The etch step (*O)(*Si)(*SiH)SiF + HF(g) + H2O(g) → (*Si)(*SiH)SiF2···*OH + H2O(g) (HF adding across the Si-O back bond, with H2O as the proton's relay; O inserted in one of its back bonds) on Si(100)-2×1 with the dangling bond of every dimer atom saturated by one H (simulation cell of 1.18 nm²) was studied in HSE06-D3(BJ)//r2SCAN+rVV10 with a ωB97M-V cluster correction (remark: r2SCAN+rVV10 missed its lab check on barriers; a better way to the gas may need less), where its overall activation energy (maximum energy rise from any state to any later state, desorption included) equals 1.30 eV.
The etch step (*O)2SiF2 + HF(g) + H2O(g) → (*O)SiF3 + *OH + H2O(g) (HF breaking the Si-O back bond, with H2O as the proton's relay) on amorphous SiO2 surface bearing 4.1 OH per square nanometre (Si site with initial d(Si–F) = 1.58, 1.58 Å and d(Si–O) = 1.59, 1.61 Å, 1.45 nm² supercell) was studied in ωB97M-V//r2SCAN+rVV10 with a CCSD(T) cluster correction (remark: r2SCAN+rVV10 missed its lab check on barriers; a better way to the gas may need less; one patch of a glass that a learned potential made; one site of one small amorphous model; the reference surface relaxed to a lower form; the surface is metastable, as it has a lower form), where its overall energy barrier, desorption included (largest energy rise from any state to any later state) equals 0.82 eV.
The ligand transfer F* + Hhfac → hfac* + HF, which hands hfac to a top Hf atom (originally bonded to 5 F and 3 O) on m-HfO2(-111) fluorinated to 18.3 F per nm² (surface area of 1.31 nm² per cell) was studied in rev-vdW-DF2//r2SCAN+rVV10 (remark: r2SCAN+rVV10 missed its lab check on barriers; includes a rearrangement after desorption; the barrier may be largely the molecule's release from another site; the starting site has a lower form; the surface is metastable, as it has a lower form), where its overall energy barrier, desorption included (largest energy rise from any state to any later state) equals 1.17 eV.
inward diffusion of O at the Rh(100) surface (the most weakly bound atom of an adsorbed layer of 10.4 O atoms/nm² (6 per cell), with the others left on the surface, from its most stable site on the surface to that up to 2.15 Å deep) was studied in BEEF-vdW on rescaled rev-vdW-DF2 geometries (remark: not checked against measurements; the layer reconstructs the surface, and other reconstructions may be lower), where its overall energy barrier without zero-point correction equals 0.94 eV.
inward hopping of H at the Cu (111) facet (15.8 hydrogen adatoms per square nanometer (8 per cell), all left on the surface but the most weakly bound, which moves from its best buried site no deeper than 2.15 Å to its best site 2.15 to 4.3 Å deep) was studied in BEEF-vdW on rescaled rev-vdW-DF2 geometries (remark: not checked against measurements; metastable, as a structure with another adatom moved lies lower; the saddle leads to a state with another adatom moved), where its overall energy barrier without zero-point correction equals 0.19 eV.
Within r2SCAN+rVV10, the etch step *Al + *OH + HF(g) + H2O(g) → *Al-F + H2O(g) + H2O(g) (HF turning OH into H2O, with H2O as the proton's relay) on amorphous Al2O3 surface bearing 7.2 OH per square nanometre (surface area of 1.11 nm² per cell) (remark: not checked against measurements; a better way to the gas may need less; a lower path may exist; one patch of a glass that a learned potential made; the surface is metastable, as it has a lower form) is found to have an overall energy barrier, desorption included (largest energy rise from any state to any later state) of 1.15 eV.
Within BEEF-vdW on rescaled rev-vdW-DF2 geometries, subsurface H migration toward the (111) surface of Ir (from the preferred subsurface site in the top 2.15 Å to the preferred adsorption site, at 1.7 H atoms per nm²) is found to have an overall energy barrier without zero-point correction of 0.04 eV.
inward diffusion of C at the Mo(110) surface (1.8 C atoms/nm², from its most stable site up to 2.15 Å deep to that 2.15 to 4.3 Å deep) was studied in BEEF-vdW on rescaled rev-vdW-DF2 geometries, where its overall energy barrier without zero-point correction equals 2.04 eV.
subsurface H migration toward the (0001) surface of Ru (most weakly bound atom of a 10.5 atoms/nm² H adlayer (6 per cell), the rest remaining adsorbed, from its most stable site at a depth of 2.15–4.3 Å to its most stable subsurface site within 2.15 Å of the surface) was studied in rev-vdW-DF2 (remark: not checked against measurements), where its overall energy barrier without zero-point correction equals 0.64 eV, its barrier zero-point correction ΔZPE equals 0.05 eV and its attempt frequency at 300 °C equals 9e+12 s⁻¹.
The etch step *Al + *NH + HCl(g) + H2O(g) → *Al-Cl + *NH-H + H2O(g) (HCl splitting its H-Cl bond over Al and NH, with H2O as the proton's relay) on (10-10) face of AlN with one F adsorbed on each topmost Al site and one H on each topmost N site (simulation cell of 0.93 nm²) was studied in RPBE//r2SCAN+rVV10 (remark: not checked against measurements; a better way to the gas may need less), where its overall activation energy (maximum energy rise from any state to any later state, desorption included) equals 2.60 eV.